DFT results

[DFT (PBEsol)] O5 Ta2 (Pmmn, no. 59), +1.5% uniaxial strain along [001], other dimensions held: energy difference ΔE with respect to the unstrained lattice = 3.388 meV atom⁻¹, uniaxial stress (tension positive) = 5.373 GPa
[DFT (PBEsol)] S1 Sb6 Te8, freestanding sheet, +1.6% biaxial strain in its plane: energy difference ΔE with respect to the unstrained lattice = 3.540 meV atom⁻¹, avg. in-plane σ2D (tension > 0) = 1.167 N/m
[PET-MAD-S 1.6 (machine-learned potential)] Ba1 Cl2 F2 Sr1 (Imma, no. 74), +1.5% uniaxial strain along [001]: energy difference ΔE with respect to the unstrained lattice = 0.551 meV atom⁻¹, uniaxial stress (tension positive) = 0.516 GPa
[DFT (PBE)] Nb1 O5 Ta1 (Pmn21, no. 31), +0.8% biaxial strain in the (001) plane: energy difference ΔE with respect to the unstrained lattice = 1.234 meV atom⁻¹, average in-plane stress (tensile positive) = 1.997 GPa
[r2SCAN meta-GGA] As2 Ga2 In1 Sb1 (Imm2, no. 44), -2% biaxial strain in the (001) plane: energy difference ΔE with respect to the unstrained lattice = 6.583 meV atom⁻¹, average in-plane stress (tensile positive) = -2.038 GPa
[GFN1-xTB (tight binding)] Ga2 In1 N3 (Cm, no. 8), -1% biaxial strain in the (001) plane: energy difference ΔE with respect to the unstrained lattice = 1.281 meV atom⁻¹, average in-plane stress (tensile positive) = -1.482 GPa
[DFT (PBEsol)] Mo4 Re1 (C2/m, no. 12), -1% biaxial strain in the (001) plane (remark: doubtful): energy difference ΔE with respect to the unstrained lattice = 4.583 meV atom⁻¹
[rigid-ion Morse (force field)] rutile SnO2, +0.75% uniaxial strain along [001]: energy difference ΔE with respect to the unstrained lattice = 0.724 meV atom⁻¹, uniaxial stress (tension positive) = 2.581 GPa
[Tersoff (force field)] SiC (P63mc), +1% biaxial strain in the (0001) plane, other dimensions held: energy difference ΔE with respect to the unstrained lattice = 3.842 meV atom⁻¹, average in-plane stress (tensile positive) = 5.820 GPa
[Stillinger-Weber (force field)] Hg1 Te2 Zn1 (R3m, no. 160), -2% biaxial strain in the (0001) plane: energy difference ΔE with respect to the unstrained lattice = 6.450 meV atom⁻¹, average in-plane stress (tensile positive) = -1.628 GPa
[PET-OMat-S+D3(BJ) (machine-learned potential)] low cristobalite (SiO2), +1.12% shear strain between [110] and [001]: energy difference ΔE with respect to the unstrained lattice = 0.396 meV atom⁻¹, shear component of the stress tensor = 0.791 GPa
[DFT (PBE)] O7 Sc2 Si1 Ti1 (Cm, no. 8), -1.2% biaxial strain in the (001) plane: energy difference ΔE with respect to the unstrained lattice = 2.759 meV atom⁻¹, average in-plane stress (tensile positive) = -2.744 GPa